ScInN<sub>2</sub> in P4/mmm, N<sub>In</sub><sup>0</sup>, pure-element reservoirs, 32-atom supercell
functional: DFT-PBEsol
formation energy: 4.12 eV

In<sub>2</sub>Ga<sub>3</sub>Al<sub>2</sub>As<sub>7</sub> in P1, V<sub>As</sub><sup>0</sup> (next to 2 Ga and 2 In), pure-element reservoirs, 28-atom supercell
functional: DFT-PBEsol
formation energy: 2.53 eV

orthorhombic PtSi in Pnma, neutral Si-on-Pt antisite, 32-atom cell, Si-rich
functional: DFT-PBE
formation energy: 1.63 eV

LiAlO2 in P41212, neutral Al vacancy, 32-atom cell, from the pure elements
functional: DFT-PBEsol
formation energy: 13.16 eV

wurtzite magnesium telluride, V<sub>Te</sub><sup>0</sup>, 36-atom supercell, Te-rich conditions
functional: DFT-PBEsol
formation energy: 3.42 eV

GeSiO<sub>4</sub> in P-42<sub>1</sub>m, V<sub>Si</sub><sup>0</sup>, pure-element reservoirs, 24-atom supercell
functional: RPBE
remark: doubtful: it includes the strain energy of another functional's geometry
formation energy: 13.16 eV

Ge<sub>3</sub>Si<sub>7</sub> in Imm2, Ge<sub>Si</sub><sup>0</sup> (site 4 of 4), 30-atom supercell, Si-rich conditions
functional: SevenNet-0 (machine-learned potential)
formation energy: -0.02 eV

ε-nickel nitride, N<sub>i</sub><sup>0</sup>, 24-atom supercell, Ni-rich conditions
functional: BLYP
remark: doubtful: it includes the strain energy of another functional's geometry
formation energy: 3.51 eV

Ni<sub>4</sub>Al<sub>3</sub>Sn in Im-3m, Al<sub>Ni</sub><sup>0</sup>, pure-element reservoirs, 32-atom supercell
functional: PET-OMat-S (machine-learned potential)
formation energy: 1.91 eV

W<sub>3</sub>MoGeSi<sub>7</sub> in Pmm2, V<sub>Si</sub><sup>0</sup> (site 4 of 5), pure-element reservoirs, 24-atom supercell
functional: DFT-PBEsol
formation energy: 2.93 eV

Sc2AlN3 in P-3m1, neutral N vacancy (next to 6 Sc), 24-atom cell, from the pure elements
functional: DFT (LDA)
remark: doubtful: it includes the strain energy of another functional's geometry
formation energy: 4.81 eV

Ag<sub>2</sub>BiO<sub>3</sub> in Pc, O<sub>i</sub><sup>0</sup>, pure-element reservoirs, 24-atom supercell
functional: DFT-PBEsol
formation energy: 0.80 eV

2H-molybdenum ditelluride in P6<sub>3</sub>/mmc, V<sub>Te</sub><sup>0</sup>, 24-atom supercell, Te-rich conditions
functional: MACE-MPA-0 (machine-learned potential)
remark: doubtful: it includes the strain energy of another functional's geometry
formation energy: 2.25 eV

Ru2Cl3Br3 in Amm2, neutral Br-on-Cl antisite (site 1 of 2), 32-atom cell, from the pure elements
functional: DFT-r2SCAN
remark: doubtful: it includes the strain energy of another functional's geometry
formation energy: 0.29 eV

AlCu in R-3m, C<sub>i</sub><sup>0</sup>, 32-atom supercell, Al-rich conditions
functional: DFT-PBE
formation energy: 1.91 eV

SrInSn in P63/mmc, neutral Sr vacancy (next to 6 Sn), 36-atom cell, from the pure elements
functional: SevenNet-l3i5+D3(BJ) (machine-learned potential)
formation energy: 2.51 eV

SiSn in Imm2, V<sub>Si</sub><sup>0</sup> (site 1 of 3), 30-atom supercell, Si-rich conditions
functional: DFT-PBEsol
remark: doubtful
formation energy: 1.68 eV

In<sub>2</sub>AsP in P-4m2, Cu<sub>i</sub><sup>0</sup>, pure-element reservoirs, 32-atom supercell
functional: vdW-DF-cx
remark: doubtful: it includes the strain energy of another functional's geometry
formation energy: 1.95 eV

Sb<sub>6</sub>SeTe<sub>8</sub> in Cm, Se<sub>Te</sub><sup>0</sup> (site 4 of 5), pure-element reservoirs, 30-atom supercell
functional: r²SCAN+rVV10
remark: doubtful: it includes the strain energy of another functional's geometry
formation energy: -0.13 eV

ZrSSe in P3m1, V<sub>S</sub><sup>0</sup> (site 1 of 3), pure-element reservoirs, 36-atom supercell
functional: MACE-MPA-0 (machine-learned potential)
remark: doubtful: it includes the strain energy of another functional's geometry
formation energy: 2.72 eV

In<sub>2</sub>PSb in P3m1, In<sub>Sb</sub><sup>0</sup> (site 2 of 2), pure-element reservoirs, 32-atom supercell
functional: DFT-PBE
remark: doubtful
formation energy: 0.93 eV

Ti<sub>2</sub>Mo<sub>2</sub>C<sub>3</sub> in R3m, V<sub>C</sub><sup>0</sup> (site 2 of 3), pure-element reservoirs, 28-atom supercell
functional: DFT (LDA)
remark: doubtful: it includes the strain energy of another functional's geometry
formation energy: 1.62 eV

Zr2AlN in P63/mmc, neutral H interstitial, 32-atom cell, from the pure elements
functional: DFT-r2SCAN
remark: doubtful: it includes the strain energy of another functional's geometry
formation energy: -0.14 eV

GeBi<sub>2</sub>Te<sub>4</sub> in R-3m, Cu<sub>i</sub><sup>0</sup>, pure-element reservoirs, 28-atom supercell
functional: SevenNet-0 (machine-learned potential)
remark: doubtful: it includes the strain energy of another functional's geometry
formation energy: 0.36 eV

Sn3SSe5 in P3m1, neutral Se vacancy (site 5 of 5), 36-atom cell, from the pure elements
functional: PBE+D3(BJ)
remark: doubtful
formation energy: 1.26 eV

MgAu<sub>2</sub>SiO<sub>4</sub> in P-3m1, V<sub>Mg</sub><sup>0</sup>, pure-element reservoirs, 32-atom supercell
functional: DFT-PBE
formation energy: 7.59 eV

MoSiC<sub>2</sub> in P6<sub>3</sub>mc, V<sub>Mo</sub><sup>0</sup>, pure-element reservoirs, 32-atom supercell
functional: DFT-PBE
formation energy: 2.36 eV

TaW<sub>3</sub>Se<sub>8</sub> in Pmm2, Ta<sub>W</sub><sup>0</sup> (site 1 of 3), pure-element reservoirs, 24-atom supercell
functional: PBE+D3(BJ)
formation energy: -0.67 eV

gallium arsenide (GaAs) in P3m1, Ga<sub>As</sub><sup>0</sup>, 36-atom supercell, Ga-rich conditions
functional: revPBE+D3(BJ)
remark: doubtful: it includes the strain energy of another functional's geometry
formation energy: 1.19 eV

TaMo<sub>3</sub>Se<sub>8</sub>, V<sub>Se</sub><sup>0</sup> (site 2 of 4) in a sheet, pure-element reservoirs, 36-atom supercell
functional: DFT-r2SCAN
formation energy: 3.04 eV

Cd2SSe in P4/mmm, neutral S-on-Se antisite, 32-atom cell, from the pure elements
functional: PET-MAD-S 1.6 (machine-learned potential)
formation energy: -0.24 eV

TiIrO<sub>4</sub> in Cmmm, V<sub>Ti</sub><sup>0</sup>, pure-element reservoirs, 24-atom supercell
functional: PET-MAD-S 1.6 (machine-learned potential)
formation energy: 10.14 eV